First-principles data

trigonal Te [P3_121, #152], W at an interstitial site (W_{i})
functional: DD-RSH-CAM
remark: a lower state may be missing; a further charge may be stable; this method missed its lab check
q_min (lowest stable charge state): 0.00 e

La1 Mg3 [Fm-3m, #225]
functional: PBEsol + Boltzmann transport with electron-phonon scattering
remark: the same calculation in r2SCAN missed its lab check
resistivity due to electron-phonon scattering at 295 K: 20.3 μΩ cm
EMFP at 295 K (ρλ product / phonon-limited resistivity): 8.17 nm

Ga1 In1 O4 Zn1 [P2/m, #10], defect pair of a substitutional Al impurity at the Zn site and an O vacancy (Al_{Zn}–V_{O}), with its cations ordered, on the O site with 3 In + 1 Zn neighbours at a mean 2.12 Å, net spin 1 μB at charge +2 and 0 μB at charge +1, in a metastable form at charge +1
functional: DD-r²SCAN
remark: one charge is never the lowest (negative U); the pair isn't bound at some charges; such values missed their lab check
structural relaxation energy of the q = +2 state from the atomic positions of the q = +1 state: 1.01 eV
Huang–Rhys factor on the q = +2 potential energy surface, starting from the q = +1 structure: 39
effective phonon energy ħΩ in charge state +2, along the +2/+1 configuration coordinate: 21 meV
structural relaxation energy of the q = +1 state from the atomic positions of the q = +2 state: 0.79 eV
Huang–Rhys factor on the q = +1 potential energy surface, starting from the q = +2 structure: 28
effective phonon energy ħΩ in charge state +1, along the +2/+1 configuration coordinate: 22 meV

H atom elimination from WH2F2 upon gas-phase electron capture to leave the WHF2⁻ anion
functional: CCSD(T)//ωB97X-D3(BJ)
remark: not checked against measurements; a ground state's spin is unsure
thermochemical threshold Eth(0 K): 1.71 eV

the gas-phase reaction Al(N(CH3)2)2Cp → Al(CH3NCH2)Cp + HN(CH3)2
functional: transition-state theory on r²SCAN-D4//PBE0-D3(BJ) with Lindemann falloff
remark: the same calculation in ωB97M-V missed its lab check on main-group rates; the saddle lies below the separated products
log10(k/s⁻¹) at 300 °C and 100 Pa N2: -5.2

amorphous phase of In-Ga-Zn-O with 4:2:3 cation stoichiometry, O atom (neighbours In at 2.08 Å (which has 5 O), In at 2.09 Å (5 O), In at 2.11 Å (4 O); 2.45 Å from the defect) at interstitial H (charge -1; as H on metal; nearest metals In at 1.8 Å, In at 2.2 Å, Zn at 2.4 Å, In at 2.5 Å and In at 3.1 Å)
functional: HSE06 on r²SCAN geometries
remark: such values missed their lab check; a learned potential made the glass; usually not the lowest form at this charge
¹⁷O QCC (C_Q): 5.91 MHz
asymmetry ηQ of the quadrupole coupling tensor: 0.22

C1 Ta1 [Fm-3m, #225], Cl bound to the Ta vacancy, Cl next to 5 Ta and 9 C, host C displaced off the lattice sites
functional: PBEsol on rescaled r²SCAN geometries
remark: not checked against measurements; the small cell strains the interstitial, raising its energy
binding energy of interstitial chlorine to the vacancy excluding ZPE (positive for attraction): 5.35 eV
energy released when the vacancy captures an interstitial Cl atom (positive if exothermic, with r²SCAN zero-point correction): 5.35 eV

monoclinic (P21/c) ZrO2 with Ge on 6.25% of the cation sites, clamped to the polar phase's (001) plane at -3% biaxial strain, in its own lowest orientation, one quasi-random Zr30Ge2O64 cell
functional: r²SCAN+rVV10
ECN(Ge): 5.7
average bond length lav of Ge: 1.911 angstrom
ECN(Zr): 6.5
average bond length lav of Zr: 2.113 angstrom
ECN(O): 3.2
average bond length lav of O: 2.096 angstrom

gas-phase DEA channel GeCl(NH2) + e⁻ → GeCl + NH2⁻
functional: PBE0-D3(BJ)//ωB97X-D3(BJ)
remark: not checked against measurements
thermochemical threshold Eth(0 K): 3.14 eV

the reaction CNC(CH3)NC* → CNC(CH2)NC* + H* on Co(0001)
functional: harmonic transition-state theory on r²SCAN+rVV10//rev-vdW-DF2
remark: the same calculation in rev-vdW-DF2 missed its lab check on barriers
log₁₀ of the forward rate constant kf (s⁻¹) at 200 °C: -3.1
log₁₀ of the forward rate constant kf (s⁻¹) at 300 °C: -0.5
log₁₀ of the forward rate constant kf (s⁻¹) at 400 °C: 1.3
log10(k_rev/s⁻¹) at 300 °C, per site at unit coverages: 4.2

Ba–Hg pair (neutral atoms, isolated), lowest electronic state found, relative to the separate atoms
functional: scalar-relativistic CCSD(T)
remark: not checked against measurements
energy relative to the separated atoms at R = 0.45 Å: 6544.2 eV
energy relative to the separated atoms at R = 0.5 Å: 4753.4 eV
energy relative to the separated atoms at R = 0.6 Å: 2655.6 eV
energy relative to the separated atoms at R = 0.7 Å: 1540.8 eV
energy relative to the separated atoms at R = 0.9 Å: 590.4 eV
energy relative to the separated atoms at R = 1 Å: 373.4 eV

an adlayer of CHC on Ni(111), 0.85 nm² cell
functional: rev-vdW-DF2
remark: not checked against measurements; the surface itself rearranges
average formation energy per adsorbate at a coverage of 8.3 nm⁻², relative to gas-phase CH4 and H2: 3.12 eV
average formation energy per adsorbate at a coverage of 9.4 nm⁻², relative to gas-phase CH4 and H2: 3.48 eV

Ti(OH)3(OTi(OH)3) → Ti(OH)3(OP(O)(OH)2) step in water (H3PO4 consumed, Ti(OH)4 produced), undissociated molecules at 1 mol/L in pure water, no explicit solvent
functional: LC-ωPBE-D3(BJ)/SMD//B3LYP-D4
remark: checked against only a few measurements
Gibbs free energy change for the reaction at 25 °C: -2.8 kJ/mol

aqueous-phase attack of the HF2⁻ ion that cleaves the Si–N bond of Si(OH)2F-NHSiH3 (a cluster representing silicon nitride), 3 further explicit waters, etchant at 1 mol/L, associative path
functional: PBE0-D3(BJ)/SMD//B3LYP-D4
remark: this method missed its lab check
Gibbs free energy of the product complex relative to the separated reactants at 25 °C: -31.4 kJ/mol

surface reaction SiCl2N(C(CH3)(NCH3))(CH3)(ads) → Me-amd(ads) + SiCl2(ads) on NiSi(111) (Ni/Si termination), Me-amd: N,N'-dimethylacetamidinate
functional: rev-vdW-DF2
remark: this method missed its lab check
energy barrier for the surface reaction from the adsorbed initial state: 0.63 eV

bixbyite In2O3, In vacancy (V_{In}), on the In site with 6 O neighbours at a mean 2.18 Å, net spin 1 μB at charge -2 and 0 μB at charge -3, in a metastable form at charge -2
functional: DD-r²SCAN
remark: one charge is never the lowest (negative U); the host also self-traps holes; such values missed their lab check
full width at half maximum of the emission band at 0 K for hole capture at charge -3: 0.44 eV

gas-phase ion-pair formation e⁻ + Hf(NMe2)2(OMe) → Hf(NMe2)2⁺ + OCH3⁻ + e⁻
functional: B2GP-PLYP-D3(BJ)//ωB97X-D3(BJ)
remark: not checked against measurements
thermochemical threshold Eth(0 K): 9.22 eV

O1 Zn1, substitutional Ru impurity at the Zn site (Ru_{Zn}), in its lowest form at each charge
functional: HSE06
remark: not checked against measurements
(+2/+1) charge transition level above the VBM at -1.5% hydrostatic volume change: 1.605 eV
(+2/+1) charge transition level above the VBM at +1.5% hydrostatic volume change: 1.661 eV
CTL (+2/+1) referenced to the valence band edge, -2% in-plane biaxial strain on (001): 1.491 eV
CTL (+2/+1) referenced to the valence band edge, +2% in-plane biaxial strain on (001): 1.767 eV
defect level E(+2/+1) − Ev in the most stable orientation, uniaxially stressed along [100] to -1% strain: 1.594 eV
defect level E(+2/+1) − Ev in the most stable orientation, uniaxially stressed along [100] to +1% strain: 1.633 eV

elementary step *Al(CH3)3 + *MoI4 → *Al(CH3)3I + *MoI3 on the Mo(110) surface
functional: harmonic transition-state theory on RPBE//rev-vdW-DF2
remark: an adsorbate has partly split; a pose with a barely broken bond is lower; a bond is so stretched that an adsorbate may be little more than its pieces; close to its periodic image, so may depend on the cell's size; a lower minimum than the products' lies just after the saddle; only an estimate, as no saddle converged; a reactant or product has no intact minimum
log10(k_rev/s⁻¹) at 300 °C, per site at unit coverages: 8.8

clean Ru(0001) surface, bis(2,4-dimethylpentadienyl)ruthenium adsorbed on a full inhibitor layer of (dimethylamino)trimethylsilane (bound by SiMe3(NMe2) → SiC5H14N* + ½ H2; 1.9 per nm²), 1.57 nm² cell
functional: r²SCAN+rVV10
minimum distance between hydrogen atoms of the molecule and hydrogen atoms of the inhibitors: 2.12 angstrom
height of the precursor's Ru relative to the undisturbed layer's topmost non-H atom: 2.3 angstrom
net QTAIM (Bader) charge of the adsorbed species: 0.01 e

indium zinc oxide (amorphous, 1 In per 5 Zn), O atom (bonded to 2 In and 2 Zn; 3.66 Å from the defect) at interstitial H (charge -1; as a hydroxyl; nearest metals Zn at 2.4 Å, Zn at 2.5 Å, In at 2.6 Å, Zn at 2.7 Å and In at 2.9 Å)
functional: r2SCAN
remark: such values missed their lab check; a learned potential made the glass; it may ionize in a larger cell; metals trap two of the electrons, and in HSE06 such forms are almost never as stable as charge +1
¹⁷O QCC (C_Q): 2.62 MHz
asymmetry ηQ of the quadrupole coupling tensor: 0.77

indium gallium oxide (amorphous, 2 In per 1 Ga), H atom (neighbours In at 1.86 Å (which has 5 O), In at 2.13 Å (5 O); nearest O at 2.65 and 2.73 Å) at an O vacancy holding two H (charge 0; as two H on metals; the missing O was bonded to 4 In; nearest metals In at 2.1 Å, In at 2.2 Å, In at 2.6 Å, In at 2.6 Å and In at 3.5 Å)
functional: HSE06 on r²SCAN geometries
remark: such values missed their lab check, which had only other elements; a learned potential made the glass
²H C_Q: 0.037 MHz
asymmetry ηQ of the quadrupole coupling tensor: 0.62

NaCl-type MgO with 2 Be substituted for Mg per 16 formula units, one quasi-random cell, (111) film clamped to the lattice of NbN, space group P1, pseudocubic axes a ≤ b ≤ c, single domain at 0 K and fixed strain
functional: r²SCAN+rVV10 with PBEsol's Born charges and ε∞
remark: not checked against measurements; r2SCAN+rVV10 missed a lab check of how strain shifts anatase's soft mode; r2SCAN+rVV10 misses the rise in permittivity seen in real (Be,Mg)O films
out-of-plane ΔP at 1 MV/cm (softer polarity): 0.99 μC cm⁻²
energy density ∫E dP on charging to 1 MV/cm in the softer of the two out-of-plane directions: 0.50 J/cm³

V_O+2H complex in a-InGaZnO (In:Ga:Zn = 10:1:1)
functional: HSE06
remark: a learned potential made the glass; not checked against measurements; in r2SCAN it would probably ionise first at some sites
SD over sites of the lowest one-hop barrier, H moving among the metal atoms, q = 0: 0.30 eV

NH2* + O* -> NH* + OH* on Al/Ir-terminated IrAl (110)
functional: RPBE//rev-vdW-DF2
energy barrier measured from the isolated adsorbed reactants: 1.04 eV

IrH* + H* -> Ir* + H2* on iridium(111)
functional: harmonic transition-state theory on RPBE//rev-vdW-DF2
remark: probably too high; no saddle, and the path may rise further
base-10 logarithm of the per-site forward rate constant in s⁻¹ at 200 °C and unit coverages: 6.2
base-10 logarithm of the per-site forward rate constant in s⁻¹ at 300 °C and unit coverages: 7.9
base-10 logarithm of the per-site forward rate constant in s⁻¹ at 400 °C and unit coverages: 9.1
log10(k_rev/s⁻¹) at 300 °C, per site at unit coverages: 12.4

H-terminated Ge(100)-(2×1) (one H per dimer atom), Hf atom (in C9H24HfN3; bonded to 3 N, and to Ge of the surface) of the adsorbed product of the step Ge-H* + Hf(NEtMe)4 → Ge-Hf(NEtMe)3* + HNEtMe, coverage 0.78 per nm²
functional: r²SCAN ΔSCF on r²SCAN+rVV10 geometries
remark: not checked against measurements; the product may have lower forms; less sure for a transition metal in a compound
hafnium 4f7/2 photoemission binding-energy shift ΔEb, referenced to Hf bound to 4 N in tetrakis(ethylmethylamino)hafnium gas: -0.16 eV
initial-state part of the Hf 4f7/2 shift (relative to Hf bonded to 4 N in gaseous Hf(NEtMe)4): 1.28 eV
final-state (screening) part of the Hf 4f7/2 shift (relative to Hf bonded to 4 N in gaseous Hf(NEtMe)4): -1.44 eV

a-Si3N4 with an areal density of 4.3 per nm² for NH2 and 4.3 per nm² for NH, reaction N-H* + MoO2Cl2 → N-MoO2Cl* + HCl at a full inhibitor layer of 1,2,4-triazole (bound by triazole + NH2* → C2H2N3* + NH3; 3.4 per nm²), less one molecule per cell,, 1.16 nm² cell, gas at 10 Pa
functional: transition-state theory on rev-vdW-DF2//r²SCAN+rVV10
remark: not checked against measurements; its edge-sharing tetrahedra may be unusually reactive; one patch of a glass that a learned potential made; the slab has a lower form; with estimated vibrations
Arrhenius activation energy for reaction from the adsorbed state (400 °C): 1.65 eV
log k (base 10, k in s⁻¹) for the surface reaction from the adsorbed state at 400 °C: 0.9
log10(k_−1/s⁻¹) for the reverse step at 400 °C: 11.9
log10 of the reaction probability at 400 °C: -7.9

otherwise uncovered (10-10) surface of InN, reaction Mg(C5H5)2(g) + NH2* → NH(MgC5H5)* + C5H6(g) (exchange with a surface group; the two bonds swap partners) at a surface In atom, a neighbouring N bears H, 1.61 nm² cell
functional: r²SCAN+rVV10
remark: the surface rearranged as it relaxed
zero-point vibrational contribution to the energy of reaction, from isolated reactants to isolated products: -0.06 eV

normal-density SiO2 continuous random network generated by bond switching, reaction Si-O + NH3 → Si-NH2 + H-O of one molecule with one Si-O bond, at one 1.61 Å bond picked as typical, with the attacked Si bonded to 4 O, and the leaving O to 2 Si at an angle of 132° to the bond
functional: PBE0-D3(BJ) on r²SCAN+rVV10 geometries
remark: the glass is a bond-switching model; the attacked bond doesn't fully break
calculated Eg(Γ) at the transition state: 7.10 eV
calculated Eg(Γ) of the product cell: 6.48 eV

PhSH adsorbed on bare Cu(111), coverage 1.14 per nm², intact
functional: rev-vdW-DF2
remark: the same calculation in r2SCAN+rVV10 missed its lab check
electronic adsorption energy ΔE_ads, exothermic negative: -0.92 eV

Si(001)-(2×1):H with one Ge atom in the nearest like top-layer position not directly bonded to the reaction site, which is itself not part of the H coverage, reaction SiH2Cl2(g) → SiH2Cl* + Cl* (dissociative adsorption) at the two atoms of one dimer (bare Si and bare Si), 2.36 nm² cell
functional: HSE06-D3(BJ)//r²SCAN+rVV10
remark: not checked against measurements
pre-reaction adsorption energy, negative when bound: -0.54 eV
ΔE_rxn from the separated reactants to the product: -2.51 eV